DFT results

With r²SCAN+rVV10, we obtain for C5H7N3O4 (space group P-1, no. 2) a DOS effective mass m_d* of the conduction band of 12 mₑ, a N_C (300 K) of 1e+21 cm^-3, an energy difference between the first and second conduction bands of 0.00 eV, an effective mass of a hole (m*_h) of 25 mₑ, a hole density-of-states effective mass of 21 mₑ and an effective density of states for holes at T = 300 K of 2.4e+21 cm^-3.